Computed values

Q: What does r²SCAN+rVV10 give for RuRhTe₆ [P1̄]?
A: The perceptual lightness L* is 78, the CIELAB red-green coordinate a* is -1, the CIELAB b* (+ yellow, − blue) is -2 and the chroma C* is 2.

Q: What does r²SCAN+rVV10 shifted to the HSE06 gap give for K2TeSe4 [C2/m]?
A: The refractive index n for 589 nm light polarised nearly normal to the b–c plane is 3.15, the RI at 589 nm (along b) is 3.53 and the refractive index n for 589 nm light polarised at 7° to the c axis is 3.87.